First-principles data

At the HSE06 level, Rb2Ba2O3 (R-3m) shows a computed smallest direct band-gap energy Eg,dir of 2.03 eV.

At the r2SCAN level, Ba3Rh7B2 (No. 166) shows a bulk modulus B0 of 113 GPa.

At the isotropic Eliashberg theory in r2SCAN level, Ba4Nb4O11 (No. 123) shows a superconducting critical temperature Tc (isotropic Migdal–Eliashberg, r2SCAN) of 0.0 K.

At the r2SCAN level, RbScO2 (No. 194) shows a D_calc of 4.61 g/cc, an energy above the convex hull of competing phases of -27 meV per atom and an atomisation energy per atom of 5.55 eV per atom.